DFT results

| compound | space group | case | functional | electron effective mass [electron masses] |
|---|---|---|---|---|
| HfPt₄S₄Se₆ | Cm, monoclinic | 2D sheet, 2-layer | r2SCAN+D3(BJ) | 0.61 |
| 2H-SnS2 | P-3m1 | sheet, 1 layer | rev-vdW-DF2 | 0.38 |
| AlGaTe₅ | I4̄, tetragonal | - | PBEsol+D3(BJ) | 0.18 |
| Ba₃La₄O₉ | R3, rhombohedral | - | mBEEF | 0.80 |
| MgZn₄CdHg₄Se₄Te₆ | P1, triclinic | - | DFT (r2SCAN) | 0.06 |
| YGe₂NbO₆ | Amm2, orthorhombic | - | DFT (LDA) | 0.69 |
| Sn₃SiAs₄S₄ | P1, triclinic | - | rev-vdW-DF2 | 0.41 |
| SrNb₂O₆ | P3̄1m, trigonal | - | DFT-PBEsol | 1.49 |